| Formula | Symmetry | System | Theory | Result |
|---|---|---|---|---|
| In2Ga6Se7S | - | tellurium substitutional on selenium (TeSe) (site 1 of 7) in a sheet, 1/14 substitution | PBEsol | ionisation energy 5.8 eV |
| Ti3VAl2C2 | #164 | boron substitutional on carbon (B_C) (site 2 of 3), doped with 8.33% boron | BEEF-vdW | density of states within about 0.4 eV of the Fermi energy 0.467 states/eV per atom |